Formula; Symmetry; Case; Theory; Remark; Result
Al₆GaAg₂; C2/m, #12; point defect Ga_Al⁰ (next to 4 Ag, 7 Al and 1 Ga), 27-atom cell; HSE06 hybrid DFT; -; near-Fermi-level density of states (DOS, window half-width ≈ 0.4 eV) 0.351 states/eV per atom
AgRbO₂(100); Cmcm, #63; 11.6 Å film; HISS; -; valence band maximum below the vacuum level 5.59 eV
ordered Nb₂CSi₀.₅Ge₀.₅(11-20); P-6m2, #187; 6.4 Å film; r2SCAN+D3(BJ); doubtful; near-Fermi-level density of states (DOS, window half-width ≈ 0.2 eV) 0.516 states/eV per atom
Pd₃Sc₂Mg; P4/mmm, #123; point defect V_Pd⁰ (next to 4 Mg, 6 Pd and 4 Sc), 24-atom cell, from the pure elements; r2SCAN meta-GGA; -; formation energy 2.01 eV
Al₄ZnNi(110); I4₁/amd, #141; 8.2 Å film; DFT-LDA; doubtful: it includes the strain energy of another functional's geometry; surface formation energy 1.53 J/m²
CaRb₂Br₄(110); C2/m, #12; 8.2 Å film; DFT-LDA; -; electron affinity χ 2.69 eV
RhGa₁₆Se₁₅; P3m1, #156; -; r2SCAN+D3(BJ); -; "theoretical widest band gap in the vicinity of the Fermi level 1.084 eV; theoretical gap between the highest occupied and lowest unoccupied levels 0.000 eV"
ZrHfCN; P3m1, #156; -; r2SCAN meta-GGA; -; theoretical VBM–CBM gap 0.00 eV